Simulation summary

| Crystal | Case | Theory | q_IAO(Ce) [e] | q_IAO(ox) [e] | Average IAO charge per water ligand [e] | net IAO charge on coordinated hydroxide [e] | IAO partial charge of the most positively charged hydrogen atom [e] |
|---|---|---|---|---|---|---|---|
| aqueous [Ce(C2O4)(OH)(H2O)5]⁺ | square antiprismatic, singlet, ligand bound by 2 carboxyl O; ligand, in any protonation state: oxalate | ωB97M-V/SMD//B3LYP-D4 with no outer waters | 1.42 | -1.20 | 0.20 | -0.20 | 0.435 |